DFT results

tetragonal Ga2Cu2Ba (I4/mmm) by r2SCAN meta-GGA → mass density 6.361 g cm⁻³, avg. NN distance rNN 2.675 Å, cell parameter a 4.307 Å, unit-cell parameter c 11.37 Å, average Cu-site bond length (5 nearest neighbors) 2.629 Å
cubic Co3Mo (Pm-3m) by DFT (PBEsol) → lowest zone-centre optic mode frequency (negative when imaginary) 174.6 cm⁻¹
tetragonal B2PAs (P-4m2), +0.75% biaxial strain in the (100) plane by r2SCAN meta-GGA → lowest zone-centre optic mode frequency (negative when imaginary) 260.3 cm⁻¹
tetragonal AlNaGeO4 (I-4) by DFT (PBEsol) → calculated Eg^dir 4.201 eV
BaEu4Sc (P4/mmm) by DFT (PBEsol) → magnetization M 4.92 μ_B/atom
tetragonal WHf2N3 (I4/mmm) by DFT (PBEsol) → basal-plane ρλ 4.974 10⁻¹⁶ Ω m², c-axis resistivity scaling figure of merit (ρ0λ) 21.58 10⁻¹⁶ Ω m², VRH Poisson's ratio 0.328, isotropic aggregate VP 5.551 km s⁻¹, transverse elastic wave velocity in the polycrystal 2.808 km s⁻¹, θD^el 422.1 K
Pt2SSe3 (Cm), at 4 GPa by rVV10 (remark: without LO-TO splitting) → top zone-centre optical mode 293 cm⁻¹
tetragonal CuSr2LiO4 (P4/mmm) by PBEsol+DMFT → calculated band gap 1.52 eV
Li3TaSe4 (P-43m) by HSE06 hybrid DFT (remark: doubtful) → average electron effective mass 1.55 m0
tetragonal ZnCoRe2 (P4mm) by HSEsol → volume 13.7 Å³ per atom
cubic AlNbTaTi (F-43m) by SOGGA → single-crystal elastic constant C44 72.23 GPa, VRH Poisson's ratio 0.358, isotropic aggregate VP 5.178 km s⁻¹, transverse elastic wave velocity in the polycrystal 2.436 km s⁻¹, θD^el 319.8 K
monoclinic Sn3O4 (P21/c), -1% uniaxial strain along [001] by r2SCAN+rVV10 → cell parameter a 8.169 Å, b-axis lattice constant 4.878 Å, unit-cell parameter c 5.691 Å, mass density 6.180 g cm⁻³, avg. NN distance rNN 2.063 Å, shortest O nearest-neighbour distance 2.058 Å